Simulation summary

At the r2SCAN+SOC level, the (11-20) surface of AuSnAs (P3m1) (9.8 Å film) (remark: doubtful: it includes the strain energy of another functional's geometry) shows a surface energy σ of 0.66 J/m2.
At the LDA level, a (001) film of Ir6NiGa5 (about 13 Å thick ({110} on the underlying cubic axes), with Cd for the outermost Ga) shows a calculated bandgap energy of 0.00 eV.
At the r²SCAN level, zirconium ruthenium platinum silicide (Zr6RuPt2Si6) (Immm) shows a mean density of states in a window of roughly ±0.4 eV centred on E_F of 0.547 states/eV per atom and an enthalpy of mixing ΔH_mix from the Immm end members Zr2RuSi2 and Zr2PtSi2 of 4.661 meV per atom.
According to r²SCAN, Ru_Rh in intermetallic Hf2Ti3Rh (R-3m) (1 out of 4) has an energy of substitution of 0.45 eV.